First-principles data

Formula  Space group  Method  Result  measured
Bi4O4Se3  Amm2  r2SCAN+rVV10  density 8.78 g/cm³; energy above competing phases 55 meV/atom; cohesive energy 3.66 eV/atom  -
AlPd2Li  I4/mmm, no. 139  r2SCAN+rVV10  density 7.73 g/cm³; energy above competing phases -43 meV/atom; cohesive energy 4.36 eV/atom; states at Fermi level 0.26 per eV per atom  -
2H-tungsten sulfide selenide  -  r2SCAN+rVV10  density 8.46 g/cm³; energy above competing phases 7 meV/atom; cohesive energy 5.48 eV/atom  -
Mn(TeO4)(TeO3)  P-3  r2SCAN+U+rVV10  density 4.97 g/cm³; energy above competing phases 244 meV/atom  -
Ga9K7S16  P1, no. 1  r2SCAN+rVV10  density 3.02 g/cm³; energy above competing phases 29 meV/atom; cohesive energy 3.76 eV/atom  -
Be2Ni9Ge2As2  Fmm2, no. 42  r²SCAN  density 8.28 g/cm³; energy above competing phases 42 meV/atom; cohesive energy 4.48 eV/atom; states at Fermi level 0.34 per eV per atom  -
PdSr2Se  R-3m, no. 166  r²SCAN  density 4.92 g/cm³; energy above competing phases 133 meV/atom; cohesive energy 3.91 eV/atom  -
Sc4Hf2C5  C2/m  r²SCAN  density 6.30 g/cm³; energy above competing phases 53 meV/atom; cohesive energy 6.83 eV/atom; states at Fermi level 0.08 per eV per atom  -
PbZn16Ge15Sb31I  P1, no. 1  HSEsol  density 5.71 g/cm³  -
YCeN2  R-3m, no. 166  r²SCAN  density 6.89 g/cm³; energy above competing phases 13 meV/atom; cohesive energy 6.23 eV/atom; states at Fermi level 0.45 per eV per atom  -
InZn5Te6  R3m, no. 160  r²SCAN  density 5.75 g/cm³; energy above competing phases 53 meV/atom; cohesive energy 2.45 eV/atom; states at Fermi level 0.15 per eV per atom  -
Ga2Zn2O5  Cmcm, no. 63  r²SCAN  density 5.55 g/cm³; energy above competing phases 97 meV/atom; cohesive energy 4.37 eV/atom  -
Be2TiO4  R-3  r²SCAN  density 3.15 g/cm³; energy above competing phases 84 meV/atom; cohesive energy 6.42 eV/atom  -
In9Mg  R-3m, no. 166  r2SCAN+rVV10  density 6.98 g/cm³; energy above competing phases 17 meV/atom; cohesive energy 2.58 eV/atom; states at Fermi level 0.42 per eV per atom  -
Zr6Si2B  P-62m, no. 189  r²SCAN  density 6.05 g/cm³; energy above competing phases 68 meV/atom; cohesive energy 6.18 eV/atom; states at Fermi level 0.80 per eV per atom  -
Ta8TiN  P4/nmm, no. 129  r²SCAN  density 15.16 g/cm³; energy above competing phases 59 meV/atom; cohesive energy 7.65 eV/atom; states at Fermi level 0.96 per eV per atom  -
Gd2NH3  Pn-3m, no. 224  r²SCAN  density 7.11 g/cm³; energy above competing phases 139 meV/atom; cohesive energy 4.22 eV/atom  -
Th3UC4  Cmmm  r²SCAN  density 11.17 g/cm³; energy above competing phases 27 meV/atom; cohesive energy 7.08 eV/atom; states at Fermi level 0.57 per eV per atom  -
Fe5Si2B  I4/mcm, no. 140  r²SCAN  density 6.85 g/cm³; energy above competing phases 45 meV/atom; cohesive energy 5.08 eV/atom; states at Fermi level 0.71 per eV per atom  -
Zn8Ta7O27NS  Pm, no. 6  r2SCANh  density 6.53 g/cm³; energy above competing phases 130 meV/atom  -
Ge2S3  P21/c, no. 14  r²SCAN  density 3.10 g/cm³; energy above competing phases 31 meV/atom; cohesive energy 3.66 eV/atom  -
Ni2GeSb  P-6m2, no. 187  r²SCAN  density 8.38 g/cm³; energy above competing phases 37 meV/atom; cohesive energy 4.16 eV/atom; states at Fermi level 0.54 per eV per atom  -
MgCo2S4  Fd-3m  r²SCAN  density 3.87 g/cm³; energy above competing phases 70 meV/atom; cohesive energy 4.04 eV/atom  -
Sn5B2O13  P2  r²SCAN  density 5.91 g/cm³; energy above competing phases 60 meV/atom; cohesive energy 5.26 eV/atom  -
AlVFe2  Fm-3m, no. 225  r²SCAN  density 6.97 g/cm³; energy above competing phases -47 meV/atom; cohesive energy 4.66 eV/atom  -
Sc4SiON2  P63/mmc, no. 194  r²SCAN  density 4.01 g/cm³; cohesive energy 6.21 eV/atom; states at Fermi level 0.283 per eV per atom  -
Th2YKO6  P-3m1, no. 164  r²SCAN  density 7.24 g/cm³; energy above competing phases 118 meV/atom; cohesive energy 6.99 eV/atom  -
Pb2SrS3  Immm, no. 71  r2SCAN+rVV10  density 6.22 g/cm³; energy above competing phases 9 meV/atom; cohesive energy 4.17 eV/atom  -
Nb2Ta15Ti2Bi5O54  P1, no. 1  r2SCANh  density 8.37 g/cm³; energy above competing phases 42 meV/atom  -
zinc dibromide (ZnBr2)  R-3m, no. 166  r2SCAN+rVV10  density 4.99 g/cm³; energy above competing phases 41 meV/atom; cohesive energy 2.52 eV/atom  cohesive energy 162.6 kcal/mol (CdCl2 type); ZnBr2 (rhombic): density 4.201 g/cm³ (298 K)
Hf9Zn8N18  P3m1, no. 156  r²SCAN  density 9.12 g/cm³; energy above competing phases 111 meV/atom; cohesive energy 5.52 eV/atom; states at Fermi level 0.36 per eV per atom  -
Ir2FeW  Cmcm, no. 63  r²SCAN  density 18.70 g/cm³; energy above competing phases 58 meV/atom; cohesive energy 6.95 eV/atom; states at Fermi level 0.50 per eV per atom  -